compound, symmetry, functional, result
CsGaS3, #14, r2SCAN+rVV10, centre of gravity of the occupied S 3p states with respect to the top of the valence band -2.48 eV
ordered Na1.5Li0.5NpTe3, #12, r2SCAN+rVV10, formation enthalpy -1.15 eV atom⁻¹
Cs3Ho3PuS8, #166, r2SCAN+rVV10, electron effective mass for density of states calculations 6.1 m₀; N_C (300 K) 3.8e+20 cm⁻³; CB1–CB2 separation within the CBM spin channel 0.09 eV; separation between E_c↑ and E_c↓ 1.14 eV; m_h* 1.9 m₀; hole DOS effective mass 2.0 m₀
KTl2F3, #71, DFT (r2SCAN), electron effective mass for density of states calculations 1.4 m₀; N_C (300 K) 4.3e+19 cm⁻³; ΔE to next CB 0.49 eV; m_h* 0.92 m₀; hole DOS effective mass 2.4 m₀; 300 K effective density of valence-band states N_V 9.1e+19 cm⁻³